Computed values

the reactant complex of the gas-phase ligand exchange ScBr3 + AlH(CH3)2 → ScHBr2 + Al(CH3)2Br, singlet by ωB97X-D3(BJ) -> Sc–Br separation for the bond that undergoes scission in the reaction 2.53 Å, Mayer bond order of the Sc–Br bond broken in the reaction 0.73, Al–H separation for the bond that undergoes scission in the reaction 1.58 Å, Mayer bond order of the Al–H bond broken in the reaction 0.97, Sc-H internuclear distance for the bond formed in going from reactants to products 4.14 Å, Mayer bond order (MBO) of the Sc–H bond created during the reaction 0.00
metathesis reaction ScBr₃ + AlCl₃ → ScBr₂Cl + AlBrCl₂ in the gas phase by ωB97X-D3(BJ) -> r(Sc–Br) of the reacting bond in the first reactant 2.41 Å, Mayer bond order of the reacting Sc-Br bond in the first reactant 1.12, Hirshfeld partial charge on the Sc atom of the first reactant 0.59 e, d(Al–Cl) of the reacting bond in the second reactant 2.07 Å, Mayer's bond order for the reacting aluminum-chlorine bond in the second-listed reactant 1.27, Hirshfeld charge of the aluminum atom in the second reactant 0.54 e
reactant complex for gas-phase abstraction from ScBr₃ by atomic hydrogen to give ScBr₂ and HBr, spin-1/2 state by ωB97X-D3(BJ) -> Sc–Br separation for the bond that undergoes scission in the reaction 2.50 Å, Mayer bond order of the Sc–Br bond broken in the reaction 0.84, H-Br internuclear distance for the bond formed in going from reactants to products 1.99 Å, Mayer bond order (MBO) of the H–Br bond created during the reaction 0.30
gas-phase formation of Sc(SiHCl₂)Br₂ and HBr from ScBr₃ and SiH₂Cl₂ by silylation by ωB97X-D3(BJ) -> r(Sc–Br) of the reacting bond in the first reactant 2.41 Å, Mayer bond order of the reacting Sc-Br bond in the first reactant 1.12, Hirshfeld partial charge on the Sc atom of the first reactant 0.59 e, d(H–Si) of the reacting bond in the second reactant 1.47 Å, Mayer's bond order for the reacting hydrogen-silicon bond in the second-listed reactant 0.94
the transition state of the gas-phase abstraction ScBr3 + SiH3 → ScBr2 + SiH3Br, doublet path by ωB97X-D3(BJ) -> length of the breaking Sc–Br bond 2.62 Å, Mayer bond order of the breaking Sc–Br bond 0.58, length of the forming Si–Br bond 2.47 Å, Mayer bond order of the forming Si-Br bond 0.66
the gas-phase ligand exchange ScBr3 + AlI3 → ScBr2I + AlBrI2 by ωB97X-D3(BJ) -> r(Sc–Br) of the reacting bond in the first reactant 2.41 Å, Mayer bond order of the reacting Sc-Br bond in the first reactant 1.12, Hirshfeld partial charge on the Sc atom of the first reactant 0.59 e, d(Al–I) of the reacting bond in the second reactant 2.43 Å, Mayer's bond order for the reacting aluminum-iodine bond in the second-listed reactant 1.29, Hirshfeld charge of the aluminum atom in the second reactant 0.35 e
gaseous ScBr2(NH2)⁻, doublet, anion of: amidodibromoscandium by ωB97X-D3(BJ) -> distance between the central Sc atom and a coordinating Br atom 2.571 Å, internuclear separation R(Sc–N) 2.044 Å, angle Br-Sc-Br 127 °, Br-Sc-N bond angle 116 °
reactant adduct in the vapor-phase protolysis step ScBr₃ + HCOOH → Sc(HCOO)Br₂ + HBr, singlet state by ωB97X-D3(BJ) -> Sc–Br separation for the bond that undergoes scission in the reaction 2.50 Å, Mayer bond order of the Sc–Br bond broken in the reaction 0.85, H–O separation for the bond that undergoes scission in the reaction 1.00 Å, Mayer bond order of the H–O bond broken in the reaction 0.85, Sc-O internuclear distance for the bond formed in going from reactants to products 2.10 Å, Mayer bond order (MBO) of the Sc–O bond created during the reaction 0.37